Σ3 (111) symmetric tilt grain boundary about the [1-10] axis in CsCl-type NiAl, with S substituting for Al, 7.04 solute atoms/nm²; r²SCAN + Landauer transport (remark: this method missed its lab check on pure metals' clean boundaries; the solute changed the boundary's structure; may not be converged); specific resistance added to the clean boundary's 1.07 fΩ m²; specific resistance 1.77 fΩ m²; mean electron reflection probability 65.7 %; Landauer conductance per area 0.3705 ×10¹⁵ S/m²
Co at the (11-21)[1-100] symmetric tilt grain boundary in hcp Ru, substituting for Ru, 2.39 solute atoms per nm²; LDA + Landauer transport (remark: the same calculation in r2SCAN missed its lab check on pure metals' clean boundaries; what a magnetic solute adds depends strongly on the functional; the functionals differ on the solute's moment; may not be converged; its magnetic state is unsure); specific resistance added to the clean boundary's 0.030 fΩ m²; specific resistance 0.426 fΩ m²; mean electron reflection probability 40.0 %; Landauer conductance per area 0.9406 ×10¹⁵ S/m²
Co at the Σ3(111)[1-10] coherent twin boundary in fcc Cu, Cu-site substitution, solute areal density 1.51 nm⁻²; r²SCAN + Landauer transport (remark: this method missed its lab check on pure metals' clean boundaries; the solute hardly binds there; the solute's site lies off the boundary plane; the functionals differ widely on the added resistance; what a magnetic solute adds depends strongly on the functional; may not be converged); specific resistance added to the clean boundary's 0.0295 fΩ m²; specific resistance 0.0546 fΩ m²; mean electron reflection probability 5.74 %; Landauer conductance per area 1.052 ×10¹⁵ S/m²
Zn at the Σ3 (112)[1-10] symmetric tilt grain boundary (coherent twin) in bcc Mo, Mo-site substitution, solute areal density 8.22 nm⁻²; PBEsol + Landauer transport (remark: the same calculation in r2SCAN missed its lab check on pure metals' clean boundaries; may not be converged); specific resistance added to the clean boundary's 0.368 fΩ m²; specific resistance 1.02 fΩ m²; mean electron reflection probability 55.8 %; Landauer conductance per area 0.5485 ×10¹⁵ S/m²